| compound | system | functional | remark | solute segregation energy, referenced to a substitutional site in bulk MoSi<sub>2</sub> (negative values favour segregation) [eV] |
|---|---|---|---|---|
| Ru substituting for Si at the (211) twin boundary in C11b MoSi2 | substituting on the most open Si site, one solute atom per 0.85 nm² | DFT-r2SCAN | not checked against measurements; may not be fully relaxed | -2.59 |